Q: What does TASK give for As incorporated in place of trivalent Si (bonded to three O) near the interface between SiO₂ and basal-plane 4H-SiC (4.6 Å into the amorphous SiO₂ from interface 1, the Si face (0001) of 4H-SiC against SiO₂) (remark: one site in one model; one charge is only metastable; the same calculation in HSE06 missed its lab check)?
A: The transition level above valence band of 4H-SiC (0/-1) is 3.51 eV.